compound  symmetry  case  theory  remark  ionization energy [eV]  measured
Be3MgO4  Cm  (010) face, slab thickness = 5.7 Å  HSE06@PBE  -  7.43  -
Al2CTe  R3m  (11-20) face, slab thickness = 7.3 Å  HSE06@PBE  -  5.15  -
ordered Mg0.2Cd0.2Zn0.6S  R3m  (11-20) face, slab thickness = 3.9 Å  revPBE+D3(BJ)  -  6.07  -
WSSe  -  substitutional Bi on the S site (Bi_S) in a sheet, 1 of 12 replaced  HSE06 hybrid DFT  doubtful: the k-mesh, or the interpolation on it, may be too coarse  5.58  -
YNaS2  R-3m  (11-20) face, slab thickness = 6.0 Å  HSE06@PBE  -  5.19  -
RbF  -  slab cut parallel to the (001) plane, roughly 11 Å in thickness, outermost Rb sites occupied by K  r2SCAN meta-GGA  -  6.46  -
CdHgSSe  R3m  (11-20) surface, 8.6 Å film  HSE06+D3(BJ)  -  6.19  -
ZrGeO4  Cmmm  (100) face, slab thickness = 9.8 Å  HSE06@PBE  -  8.87  -
CrSr3N3  P63/m  (0001) face, slab thickness = 10.4 Å  r2SCAN meta-GGA  -  2.44  -
2H-WTe2  -  two-dimensional (2D) nanosheet, 1-layer  rev-vdW-DF2  -  4.91  -
AlNbO4  Pbcn  (010) surface, 5.6 Å film  r2SCAN+D3(BJ)  -  7.76  -
ε-GaTe  P-6m2  two-dimensional (2D) nanosheet, 2-layer slab  PBE+D3(BJ)  doubtful  4.83  GaTe (C2/m): ionisation energy = 4.95 eV
PbCaTe2  R-3m  (11-20) face, slab thickness = 6.8 Å  DFT (PBEsol)  -  4.17  -
3C-SiC  F-43m  (110) surface, 10.8 Å film, hydrogen-capped  DFT (PBEsol)  -  5.07  -
ordered Sn0.5Ge0.5Se  Pmc21  two-dimensional (2D) nanosheet, 2-layer slab  HSE06@PBE  doubtful  4.34  -
Sb2SeTe2  R3m  two-dimensional (2D) nanosheet, 2-layer slab  PBE+D3(BJ)  doubtful  4.41  -
CdTiBr5Cl  -  sheet  AM05  -  6.97  -
NaCl-type TlBr  -  (110) face, slab thickness = 18.6 Å  PW91  -  5.24  -
beta-Y2Si2O7  C2/m  (110) surface, 10.7 Å film  DFT (PBEsol)  -  6.39  -
GaIn2As3  P3m1  (11-20) face, slab thickness = 8.4 Å  r2SCAN meta-GGA  -  5.17  -
ReWNbS6  Cm  two-dimensional (2D) nanosheet, 2-layer slab  PBE+D3(BJ)  doubtful  5.26  -
HfSSe  P-3m1  two-dimensional (2D) nanosheet, 1-layer  PBE+D3(BJ)  -  5.70  -
RbLi2H3  P-3m1  (11-20) surface, 6.7 Å film  DFT (PBE)  doubtful: the cells may differ in a second way, such as a distortion that only some of them made, so their differences needn't come from the stated change  3.43  -
In2MgSe4  R-3m  two-dimensional (2D) nanosheet, 2-layer slab  DFT (PBE)  -  5.24  -